When NaTbSe$_2$ (R$\bar{3}$m) (under biaxial strain of -1.5% in the (11$\bar{2}$0) plane) is calculated with HSE, the magnetic moment is 1.50 μB/atom.

When TaCr$_3$S$_8$ (R$\bar{3}$m) (spin-parallel state) is calculated with PBEsol+SOC, the magnetic moment is 0.57 μB/atom.